Crystal  Symmetry  Case  Theory  Result
trigonal SrZrTeO₆  P312, trigonal  600 K  r²SCAN  phonon frequency below which 50% of the heat is carried 65 cm-1; phonon frequency below which 90% of the heat is carried 213 cm-1
orthorhombic barium indate  Pmm2, orthorhombic  -  r²SCAN  stiffness matrix element C44 42.8 GPa; stiffness matrix element C55 53.2 GPa; stiffness matrix element C66 59.2 GPa